Simulation summary

Task: estimate the r2SCAN+rVV10//rev-vdW-DF2 result for gaseous Ga2(C5H9O2)2(C4H9)4 in the saturated vapor over solid Ga2(C5H9O2)2(C4H9)4 (C5H9O2 has SMILES [O-]CC1CCCO1, C4H9 has SMILES [CH2-]C(C)C) (molecular solid of P-1 symmetry, primitive cell containing 1 formula unit, packing assumed from the corresponding aluminum compound) (remark: the same calculation in rev-vdW-DF2 missed its lab check on differences between like compounds; melting and decomposition are ignored).
Answer: mole fraction (at the temperature where the vapor pressure is 1 Torr) 0.97

Q: What does r²SCAN give for polar orthorhombic (Pca21) ZrO2 with uncompensated vacancies on 1.56% of the O sites (clamped to the polar phase's (001) plane at +2% biaxial strain, in its own lowest orientation, Zr32O63 cell) (remark: not checked against measurements)?
A: The calculated band gap (counting any defect levels) is 1.59 eV.

Task: estimate the PBEsol (partly with r2SCAN force constants) + T-matrix and Boltzmann transport result for Ti_Ga in zinc-blende gallium monoarsenide (space group F-43m, No. 216) (q = -1, S = 2/2, without phonon–carrier scattering, n_def = 1×10²⁰ cm⁻³) (remark: the same calculation in r2SCAN missed its lab check on dopants that give free carriers; leaves out scattering by the defect's spin or reorientation; from a small supercell, whose images affect the defect strongly; the force constants are rough; sensitive to a small gap between the defect's levels).
Answer: lattice thermal conductivity at 300 K (with only the defect's mass change) 34.7 W/(m K)

Task: estimate the ωB97X-D3(BJ) result for the RuCl4 + HCOOH → Ru(HCOO)Cl3 + HCl TS (protolysis, gas phase) (triplet PES).
Answer: magnitude of the imaginary frequency 185 cm-1, total Hirshfeld charge on the first reactant's atoms 0.10 e and net spin population on the first reactant's atoms 1.90

Q: What does r2SCAN on HSE06 geometries give for Ir on Ga's site in beta-Ga2O3 (space group C2/m) (charge +1, spin 1/2, on the Ga site with 6 O at a mean 2.00 Å, about Cs symmetry, nucleus: Ga with 4 O at 1.82 to 1.88 Å, 3.37 Å from the atom with the most spin, mean of 2 alike)?
A: The net spin on the atom (in its Voronoi cell) is 0.000 electrons.

Task: estimate the transition-state theory on HSE06-D3(BJ)//r2SCAN+rVV10 result for the reaction SiHCl3(g) → SiHCl2* + Cl* (dissociative adsorption; SiHCl2 goes to the Ge atom and Cl to the Ga atom) at the two atoms of one dimer (bare Ge and bare Ga) on otherwise H-covered Ge(001) with a (2×1) reconstruction (slab model with a 2.56 nm² lateral cell) (remark: r2SCAN+rVV10 missed its lab check on barriers).
Answer: log10 of the rate of crossing the barrier in s⁻¹ (from the gas at 1 Torr, per free site, 300 °C) 0.6, log10 of the rate of crossing the barrier in s⁻¹ (from the gas at 1 Torr, per free site, 400 °C) 0.7, log10 of the rate of crossing the barrier in s⁻¹ (from the gas at 1 Torr, per free site, 500 °C) 0.8, log10 of the rate constant of crossing the barrier in s⁻¹ (from the adsorbed state, 300 °C) 6.2, log10 of the rate constant of crossing the barrier in s⁻¹ (from the adsorbed state, 400 °C) 7.1 and log10 of the rate constant of crossing the barrier in s⁻¹ (from the adsorbed state, 500 °C) 7.8

Q: What does r2SCAN+rVV10 on rev-vdW-DF2 geometries give for an ordered monolayer of the thiol C7H8S (R-SH → RS* + ½ H2, R = benzyl) on bare Ta(110) (4.35 molecules per nm², 2 per cell) (remark: this kind of calculation missed its lab check; such changes were mostly too negative; a packing with broken molecules is lower, so the layer may not last)?
A: The change in work function on coating is -2.07 eV.

Task: estimate the HSE06 result for Te on Ge's site in diamond-cubic Ge (space group Fd-3m) (neutral) (remark: from a small supercell, whose images affect the defect strongly; the force constants are rough).
Answer: on-site force constant of Te (in any direction) 7.6 eV/Å²

Task: estimate the transition-state theory on r2SCAN+rVV10 result for the reaction O-AlMe(OiPr)* + H2O2 → O-Al(OMe)(OiPr)* + H2O (oxidant's insertion; following O-H* + AlMe2(OiPr) → O-AlMe(OiPr)* + CH4; the grafted Al is bonded to one O and one OH of the surface) on α-cristobalite SiO2(101) with a single-silanol density of 4.9 nm⁻² (simulation box cross-sectional area: 1.63 nm2) (remark: not checked against measurements).
Answer: log10 of the rate constant of crossing the barrier in s⁻¹ (from the adsorbed state, 300 °C) 4.6 and log10 of the rate constant of crossing the barrier in s⁻¹ (from the adsorbed state, 400 °C) 6.1

Q: What does HSE06 ΔSCF give for an O atom (bonded to 1 O at 1.48 Å and 2 In at 2.07 to 2.44 Å; 2.8 Å from the defect's centre; 5.8 Å into the amorphous InGa3Zn2O8 from the other interface) at interstitial O (charge 0; 6.4 Å into the amorphous InGa3Zn2O8 from the interface) in a stack of amorphous Al2O3 film on amorphous InGa3Zn2O8 (remark: atoms' shifts narrowly missed their lab check; one small model of the interface; includes a wider rearrangement of the stack; atoms move off their sites)?
A: The core-level O 1s binding-energy shift (relative to the mean line inside the amorphous InGa3Zn2O8 without the defect) is 1.56 eV.

Q: What does ωB97M-V/SMD//B3LYP-D4 give for IM2 (aqueous Sc–N cleavage by HF2⁻, ScF2(H2O)-NHSc(OH)2(H2O) cluster model of ScN) (3 further explicit waters, etchant at 1 mol/L, a path on which the metal first binds the new group; at this point: with the bond whole and a new group other than water on the metal)?
A: The Sc-N Wiberg bond order (bond to the leaving group) is 0.46, the intrinsic atomic orbital charge on the central Sc is 1.40 e and the intrinsic atomic orbital charge on the leaving N is -0.99 e.

Q: What does rev-vdW-DF2 give for CH4(ads) on CoSi2(111) (Si-term., 5.4 CH3/nm² preadsorbed) (slab area 1.12 × 10⁻¹⁴ cm² per cell) (remark: the surface itself rearranges)?
A: The net Bader charge on the adsorbate is -0.01 e, the work function change on adsorption is -0.04 eV and the highest harmonic wavenumber of the adsorbate is 3054 cm-1.

Q: What does ωB97M-V//r2SCAN+rVV10 give for the reaction Ga* + 3 F* + 3 H(Me2amd)(g) → Ga vacancy + Ga(Me2amd)3(g) + 3 HF(g) (Me2amd = N,N'-dimethylacetamidinate) at a top Ga atom (originally bonded to 5 F) on GaF3 (amorphous) (periodic surface cell, 1.39 nm² in area) (remark: r2SCAN+rVV10 missed its lab check on which materials etch; one site of one small amorphous model)?
A: The overall reaction energy per atom removed is 3.09 eV.

Task: estimate the LC-ωPBE-D3(BJ)/SMD//B3LYP-D4 result for the aqueous oxidation of the Si-H bond of SiH-H on an edge of a ten-atom cage cut from silicon and capped with H, as on a (100) face (a cluster model of silicon) by H2SO5 (+3 explicit H2O, [preassociated etchant] = 1 M, one-step oxidation) (remark: this method missed its lab check; B3LYP-D4 and ωB97M-V disagree, so the saddle may be misplaced).
Answer: Gibbs energy barrier at 25 °C (largest rise from the reactants or any minimum reached first) 153.8 kJ/mol and log10 of the Eyring rate per bond in s⁻¹ (25 °C, 1 mol/L of preassociated etchant) -14.2

Q: What does PBEsol on HSE06 geometries give for Sc on Hf's site next to Si on Hf's site in HfO2 (space group Pca21) (charge 0, spin 1/2, about C1 symmetry, nucleus: Hf with 7 O at 2.01 to 2.65 Å, 2.65 Å from the atom with the most spin, mean of 2 alike) (remark: a lower, rearranged state exists; the electron may be partly the host's own)?
A: The net spin on the atom (in its Voronoi cell) is -0.002 electrons.

Task: estimate the optB86b-vdW on r2SCAN geometries result for vacancy-mediated platinum diffusion in Pd2Si (dipalladium silicide) (space group P-62m, No. 189) (substitutional on the Pd site, paired with V_Pd) (remark: not checked against measurements).
Answer: solute-vacancy binding energy (positive if they attract) 0.15 eV

Task: estimate the HSE06+D3(BJ) result for an O vacancy near the interface of amorphous SiO2 on monolayer MoS2 (a-SiO2 side, 7.3 Å from interface 2, site with 2 Si nearest neighbors) (remark: one site in one model).
Answer: net spin moment (charge state 0) 0.00 μB and shortest distance across the vacancy, Si-Si (charge state 0) 2.42 Å

Task: estimate the LAK ΔSCF on r2SCAN geometries result for an In atom (neighbours O at 2.14, 2.15, 2.15, 2.32 and 2.55 Å; H at 1.74 Å; nearest metal Ga at 3.24 Å; 1.74 Å from the defect) at interstitial H (charge -1; as H on metal; nearest metals In at 1.7 Å, In at 2.7 Å, In at 2.9 Å, In at 3.3 Å and In at 3.4 Å) in amorphous In-Ga mixed oxide with a molar In-to-Ga ratio of 2:1 (remark: not checked against measurements; a learned potential made the glass; usually not the lowest form at this charge; includes a lasting rearrangement of the glass; without the cell's charged background, about 0.2 eV higher per unit of positive charge).
Answer: core-level In 3d binding-energy shift (relative to its element's mean in the defect-free film) -0.24 eV

Task: estimate the HSE06 on r2SCAN geometries result for a Zn atom (neighbours O at 1.89, 1.98, 2.01 and 2.18 Å; nearest metal Zn at 2.92 Å; 4.2 Å from the defect) at an O vacancy holding one H (charge 0; as H on metal; the missing O was bonded to 2 Ga and 1 Zn; nearest metals Ga at 1.8 Å, Ga at 1.8 Å, Zn at 2.2 Å, Ga at 3.0 Å and Zn at 3.1 Å) in amorphous Ga-Zn mixed oxide with a molar Ga-to-Zn ratio of 2:1 (remark: not checked against measurements; a learned potential made the glass; the isotropic part lacks core polarization; this form is never the stable one in HSE06).
Answer: isotropic ⁶⁷Zn hyperfine coupling 15.8 MHz, principal ⁶⁷Zn hyperfine value (smallest in size) 15.1 MHz, principal ⁶⁷Zn hyperfine value (middle in size) 16.0 MHz and principal ⁶⁷Zn hyperfine value (largest in size) 16.3 MHz

Q: What does TASK on r2SCAN geometries give for GaSb (F-43m) with Al on 3.12% of the Ga sites (5.5×10²⁰ cm⁻³) (periodic array of neutral dopants, at the undoped r2SCAN+rVV10 lattice, no spin-orbit coupling) (remark: not checked against measurements)?
A: The dopant scattering potential for electrons (rms matrix element times cell volume, between states 0.89 Å⁻¹ apart and 0.14 eV from the band edge) is 54 eV Å³.

Q: What does optB88-vdW//rev-vdW-DF2 give for the reaction dmap* → CH3N(CH3)CH2C(CH3)O* + H* on Al/Ni-terminated NiAl(110) precovered with 2.4 dmap per nm² (1.64 nm² cell, dmap: 1-dimethylamino-2-propoxide) (remark: not checked against measurements; the layer rearranges into a higher form than its reference, and a lower one may exist; the layer rearranges into a lower form than its reference; the layer has a lower arrangement that the search missed)?
A: The reaction energy (each species adsorbed separately) is 0.58 eV.

Q: What does harmonic transition-state theory on optB88-vdW//rev-vdW-DF2 give for the reaction H2O* → OH* + H* on Rh(111) precovered with 1.3 hfac per nm² (1.57 nm² cell, hfac: hexafluoroacetylacetonate) (remark: the same calculation in rev-vdW-DF2 missed its lab check on clean surfaces' barriers; any barrier to entering the layer is left out)?
A: The log10 of the reaction probability per collision from the gas (300 °C, if the layer doesn't block it) is -3.9.

Task: estimate the rev-vdW-DF2//r2SCAN+rVV10 result for the removal of one surface atom as NH3(g) on β-Si3N4(10-10) surface with NH2 and NH densities of 4.5 and 4.5 per nm², after 4.5 HCl per nm² were adsorbed (periodic surface cell, 1.32 nm² in area) (remark: not checked against measurements; an upper bound).
Answer: removal energy (at the easiest site found, with any ligands taken from the surface) 1.47 eV

Q: What does DLPNO-CCSD(T)/CBS//B3LYP-D4 plus ωB97M-V/SMD solvation give for HCl + Al(OH)2(NHAlF2(H2O))(H2O) = Al(OH)2(NH2)(H2O) + AlF2Cl(H2O) (aqueous, left to right) (solutes in molecular (undissociated) form, 1 M in pure water, implicit solvation only) (remark: checked against only a few measurements)?
A: The Gibbs energy of reaction at 25 °C is -65.0 kJ/mol.

Task: estimate the RPBE result for a single Mg adatom on Ru(0001), with a quarter layer of O in hcp hollows (2×2) (unreacted with the surface) (remark: the same calculation in r2SCAN+rVV10 missed its lab check).
Answer: binding energy against the free atom (positive if bound) 1.73 eV

Q: What does rev-vdW-DF2 give for the reaction Sc(N(CH3)2)3* → Sc(N(CH3)2)2* + N(CH3)2* on Al/Sc-terminated Al3Sc(111) precovered with 3.4 CH3CH(CH2)CH3 per nm² (slab area 2.03 × 10⁻¹⁴ cm² per cell) (remark: this method missed its lab check on clean surfaces' barriers; the saddle has no imaginary mode on a rigid slab)?
A: The activation barrier from the adsorbed reactant is 1.42 eV and the energy of the transition state relative to the gas-phase reactant is 0.61 eV.

Task: estimate the r²SCAN result for an O atom (bonded to 1 Ga and 3 Zn at 1.90 to 2.02 Å) in amorphous In-Ga-Zn-O (In:Ga:Zn = 2:1:3) (quenched structure 5, no defects) (remark: such values missed their lab check; a learned potential made the glass; the sign means little, as η is near 1).
Answer: quadrupole coupling C_Q of ¹⁷O -2.02 MHz and field-gradient asymmetry η 0.92

Q: What does r2SCAN-D4//ωB97X-D3(BJ) give for the gas-phase dissociative ionization e⁻ + Nb(O)H(OiPr)2 → NbO(OiPr)2 + H⁺ + 2 e⁻ (remark: not checked against measurements)?
A: The thermochemical threshold energy at 0 K is 16.72 eV.

Task: estimate the r²SCAN result for NbN (niobium(III) nitride) (space group Fm-3m, No. 225) (compressive loading in the [100] direction, uniaxial stress state) (remark: in r2SCAN the structure is unstable, or nearly so, even before it's strained).
Answer: transverse strain (perpendicular to the load and to [010], at 27% compressive strain) 22.2 % and transverse strain (perpendicular to the load and to [010], at 28% compressive strain) 23.8 %

Task: estimate the HSE06 on r2SCAN geometries result for substitutional Ge on the Ga site at a pure-edge threading dislocation (b = a) in GaN (gallium mononitride) (space group P63mc, No. 186) (Burgers vector 1/3⟨11-20⟩, line along [0001], glide plane (1-100), core structure: 8 ring, one defect per 10.4 Å of line) (remark: not checked against measurements).
Answer: most stable charge state (at the core, Fermi level at mid-gap) 1 e, most stable charge state (in the bulk, Fermi level at mid-gap) 1 e and transition level above the bulk valence band (+1/-1, at the core) 2.04 eV

Q: What does rev-vdW-DF2 give for an ordered monolayer of the thiol C10H5F17S (R-SH → RS* + ½ H2, R = 1H,1H,2H,2H-perfluorodecyl) on clean ZrN(100) (3.18 molecules/nm², 2 per cell) (remark: this kind of calculation missed its lab check; such tilts were far too large)?
A: The mean tilt of the tails from the surface normal is 38.5 degrees.

Q: What does r2SCAN-D4//ωB97X-D3(BJ) give for the gas-phase ion-pair formation e⁻ + MgCp(CF3) → MgCp⁺ + CF3⁻ + e⁻ (remark: not checked against measurements)?
A: The thermochemical threshold energy at 0 K is 7.81 eV.